At the PBEsol, harmonic level, Sc2ON (space group R-3m) (element: Sc) shows a lowest optical phonon at Γ (negative if imaginary) by PBEsol of 239 cm⁻¹, a highest phonon at Γ without the LO shift by PBEsol of 544 cm⁻¹, a lowest phonon among the waves that double the cell (negative if imaginary) by PBEsol of 145 cm⁻¹, a most imaginary phonon (negative, or 0 if there is none) by PBEsol of 0 cm⁻¹, a top of the phonon spectrum by PBEsol of 564 cm⁻¹ and a mean phonon frequency by PBEsol of 360 cm⁻¹.
According to PBEsol, harmonic, LiZr2N3 (space group C2/m) has a lowest optical phonon at Γ (negative if imaginary) by PBEsol of 87 cm⁻¹, a highest phonon at Γ without the LO shift by PBEsol of 653 cm⁻¹, a lowest phonon among the waves that double the cell (negative if imaginary) by PBEsol of 58 cm⁻¹, a most imaginary phonon (negative, or 0 if there is none) by PBEsol of 0 cm⁻¹, a top of the phonon spectrum by PBEsol of 667 cm⁻¹ and a mean phonon frequency by PBEsol of 352 cm⁻¹.